Calculated properties

[r2SCAN] La5Cu4P4O4Cl2 in I4/mmm: DOS at E_F = 0.22 per eV per atom
[r2SCAN+rVV10] BaZnSiS4 in Fdd2: K/G = 2.10, longitudinal sound velocity = 4.46 km/s, transverse speed of sound = 2.41 km/s, average sound velocity = 2.69 km/s, Debye temperature (Θ_D) = 275 K, glass limit of κ_lat = 0.61 W/(m K)